With phonons alone in r2SCAN, at 300 K, we obtain for Nb3Rh7 [Cmmm, orthorhombic] (spin-orbit: if heavy) a phonon-limited resistivity at 300 K in r2SCAN, with any correction for spin-orbit coupling of 19.31 μΩ cm and a mean free path of electrons at 300 K in r2SCAN, with any correction for spin-orbit coupling of 9.1 nm.